Calculated properties

We ran r2SCAN + SOC on C₁₆H₄N₄Cl₄ (P-1, No. 2) and found that its valence-band spin splitting Δv is 0.00 meV, its linear-in-k valence-band spin-splitting parameter is 0.00 eV Å, its conduction-band spin splitting is 0.00 meV and its SOC-induced spin-splitting parameter α (conduction band) is 0.00 eV Å.
We ran r2SCAN + SOC on SrNa₂I₂Br₂ (C2/m, No. 12) and found that its valence-band spin splitting Δv is 0.00 meV, its linear-in-k valence-band spin-splitting parameter is 0.00 eV Å, its conduction-band spin splitting is 0.00 meV and its SOC-induced spin-splitting parameter α (conduction band) is 0.00 eV Å.
We ran r2SCAN + SOC on SnMgGe₂O₆ (C2/c, No. 15) and found that its valence-band spin splitting Δv is 0.00 meV, its linear-in-k valence-band spin-splitting parameter is 0.00 eV Å, its conduction-band spin splitting is 0.00 meV and its SOC-induced spin-splitting parameter α (conduction band) is 0.00 eV Å.
We ran r2SCAN + SOC on N₂S₃Cl₂ (P2₁, No. 4) and found that its valence-band spin splitting Δv is 2 meV and its conduction-band spin splitting is 1 meV.
We ran r2SCAN + SOC on ZrP₂S₆ (R3, No. 146) and found that its valence-band spin splitting Δv is 9 meV and its conduction-band spin splitting is 35 meV.
We ran r2SCAN + SOC on CuYOTe (P4/nmm, No. 129) and found that its valence-band spin splitting Δv is 0.00 meV, its linear-in-k valence-band spin-splitting parameter is 0.00 eV Å, its conduction-band spin splitting is 0.00 meV and its SOC-induced spin-splitting parameter α (conduction band) is 0.00 eV Å.
When AgBaF₅ (P-1, No. 2) is calculated with r2SCAN + SOC, the valence-band spin splitting Δv is 0.00 meV, the linear-in-k valence-band spin-splitting parameter is 0.00 eV Å, the conduction-band spin splitting is 0.00 meV and the SOC-induced spin-splitting parameter α (conduction band) is 0.00 eV Å.
When GaMg₂SbO₆ (R3, No. 146) is calculated with r2SCAN + SOC, the valence-band spin splitting Δv is 5 meV and the conduction-band spin splitting is 0.00 meV.